According to r²SCANh, NaBa₈Zn₇As₈F₈ (space group I4̄m2) has a density of 5.55 g/cm³ and an energy above competing phases of 26 meV/atom.
According to r²SCANh, Cu₁₆GaAl₁₅Se₁₆S₁₆ (space group C2) has a volume of 20 Å³ per atom.
According to r²SCAN+rVV10, Pb31GeSe32 (space group R3m) has a density of 8.09 g/cm³, an energy above competing phases of 6 meV/atom and a cohesive energy of 3.55 eV/atom.
At the r²SCANh level, In₂₆RhN₂₇ (space group F4̄3m) shows a calculated band gap of 0.3 eV.
At the HSE06 level, MgMo₂O₄ (space group Fd3̄m) shows an energy of formation of -2.0 eV per atom.
At the optB86b-vdW level, CuSbTe (space group C2/m) shows a net moment of 0.0 μB per atom.
At the r²SCAN level, YPd₃Ga₂ (space group P6₃/mmc) shows a density of 8.86 g/cm³, an energy above competing phases of -8 meV/atom, a cohesive energy of 4.54 eV/atom and a states at Fermi level of 0.39 per eV per atom.
At the r²SCAN, against HSE06's band edges level, a Ga-for-Si substitution (Ga_Si) in monoclinic Cu₂SiS₃ shows a defect's acceptor level, above the valence-band top of 0.15 eV and a defect's deepest level, from the nearer band edge of 0.15 eV.